Computed values

Crystal, Symmetry, System, Functional, Remark, Result
aqueous-phase scission of the zirconium–oxygen bond in Zr(OH)2F-OZr(OH)3 (a molecular model for ZrO2) by the F⁻ ion, -, "microsolvated by 3 extra waters, 1 mol/L etchant, metal binds the entering ligand first", LC-ωPBE-D3(BJ)/SMD//B3LYP-D4, "this method missed its lab check; the change with temperature is unreliable; the metal has fewer neighbors than in many solids, so may react far more easily than its film; the metal may hold too few waters; ωB97M-V's barriers on metals are below measured ones; forms with a further bridge, which can be much lower, were left out", per-bond log10 TST rate (rate in s⁻¹) for 1 M etchant at T = 80 °C 4.2
pristine InP (110) facet, -, "Cl atom (bonded to In of the surface) of the adsorbed product of the step MoO2Cl2 → MoO2Cl* + Cl*, coverage = 0.68/nm2", r2SCAN ΔSCF on r2SCAN+rVV10 geometries, not checked against measurements; the product may have lower forms, "Cl 2p3/2 binding energy shift relative to Cl bonded to Mo in gas-phase MoO2Cl2 -3.91 eV; Cl 2p3/2 binding-energy shift excluding final-state relaxation, relative to Cl bound to Mo in gaseous MoO2Cl2 -2.16 eV; Cl 2p3/2 final-state shift (screening part only) vs. Mo-bonded Cl in MoO2Cl2(g) -1.75 eV"
the reaction CH2C(CH2)NCHC* → CH2C(CH2)N* + CHC* on Si-terminated NiSi2(111), -, -, r2SCAN+rVV10//rev-vdW-DF2, the same calculation in rev-vdW-DF2 missed its lab check, forward activation barrier from the adsorbed reactant 1.45 eV
"Si–I pair (neutral atoms, isolated)", -, "lowest electronic state obtained, classical binary collision, repulsive part of the potential only, energy in the centre-of-mass frame", scalar-relativistic MP2, not checked against measurements, transport cross section at 100 eV 4.39 Å²; transport cross section at 300 eV 2.53 Å²; transport cross section at 1000 eV 1.28 Å²
Ta (tantalum metal), "Im-3m, cubic", "under (123)[11-1] shear, all other stress components relaxed", DFT-r2SCAN, -, relative change in shear-plane spacing at 1.4% shear strain -0.1 %; relative change in shear-plane spacing at 3.5% shear strain -0.2 %; relative change in shear-plane spacing at 7% shear strain -0.4 %; relative change in shear-plane spacing at 8.8% shear strain -0.6 %; relative change in shear-plane spacing at 9.6% shear strain -0.7 %; relative change in shear-plane spacing at 10.5% shear strain -0.8 %
Pb3Pd5, "C2/c, monoclinic", "r2SCAN-relaxed structure, c < b < a", r2SCAN+SOC, -, Fermi velocity averaged over the Fermi surface 3.68 ×10⁵ m/s
gas-phase dissociative electron attachment e⁻ + GeCl(OEt) → GeCl⁻ + OEt, -, -, PBE0-D3(BJ)//ωB97X-D3(BJ), not checked against measurements; a structure keeps a stray imaginary mode, 0 K thermochemical limit for the reaction 2.41 eV
O vacancy decorated with H and F near the interface of amorphous Al2O3 on amorphous InGaZn4O7, -, "depth in a-Al2O3 = 0.1 Å, relative to interface 1", DFT-r2SCAN, one site in one model; a nearby site is lower; a lower state of another sort isn't counted; a lower structure may be missing; not checked against measurements, "ΔE_pass vs. gas-phase H2 and F2 molecules, negative if exothermic, E_F at the mid-gap of a-InGaZn4O7 -5.59 eV; passivation reaction energy (negative if exothermic) from HF (Fermi level at mid-gap of amorphous InGaZn4O7) -2.77 eV"
Al2O3 (aluminium oxide), "R-3c, rhombohedral", "corundum lattice, sheared along [2-1-10] on the (0001) plane, remaining stresses kept at zero", DFT-r2SCAN, -, E_strain at shear strain γ = 1.4% 0.8 meV per atom; E_strain at shear strain γ = 3.5% 4.9 meV per atom; E_strain at shear strain γ = 7% 19.1 meV per atom; E_strain at shear strain γ = 10.5% 41.9 meV per atom; E_strain at shear strain γ = 14% 71.4 meV per atom; E_strain at shear strain γ = 17.5% 104.8 meV per atom
dried amorphous SiO2 surface exposing strained Si sites (free OH density 1.4 nm⁻²), -, "reaction MoO2Cl2 → MoO2Cl2* (in which the surface's O-Si bond parts) at a full inhibitor layer of butanethiol (bound by BuSH → C4H9S* + H*; 0.7 per nm²), in-plane cell area 1.45 nm², pressure of the gas 10 Pa", transition-state theory on HSE06-D3(BJ)//r2SCAN+rVV10, not checked against measurements; an unconfirmed saddle; one patch of a glass that a learned potential made; the slab has a lower form; with estimated vibrations, "Arrhenius activation energy of the surface reaction starting from the adsorbed state at 400 °C 0.19 eV; log10 of the rate constant from the adsorbed state in s⁻¹ at 400 °C 10.4; log10 of the reverse rate constant in s⁻¹ at 400 °C 5.3; log10(forward TOF / s⁻¹) at 400 °C, without the back reaction 3.1"
CNH2 adsorbed on Si-terminated ZrSi2(021) (axes c < a < b), -, -, r2SCAN+rVV10//rev-vdW-DF2, the same calculation in rev-vdW-DF2 missed its lab check, E_f [CH4(g)/NH3(g)/H2(g) reference] 1.78 eV
monoclinic zirconium oxide, "P2_1/c, monoclinic", "pair made of carbon on the oxygen site and hydrogen at an interstitial site (C_O–H_i), charge 0, spin 1/2, on the O site with 3 Zr at a mean 2.09 Å, about C1 symmetry, nucleus: O with 3 Zr at 2.06 to 2.16 Å, 2.9 Å from the atom with the most spin", r2SCAN on HSE06 geometries, this charge is never the stable one; in a test radical the isotropic part was over 25% off the all-electron value, ¹⁷O A_iso -11.6 MHz; anisotropic ¹⁷O hyperfine coupling constant b (A∥ = a + 2b) -4.88 MHz